According to r2SCAN+U, Ca$_{6}$La$_{2}$Mn$_{7}$CrO$_{24}$ (P$\bar{1}$) has an average QTAIM charge of Ca of 1.61 e, an average QTAIM charge of La of 2.15 e, an average QTAIM charge of Mn of 1.98 e, an average QTAIM charge of Cr of 1.88 e and an average QTAIM charge of O of -1.24 e.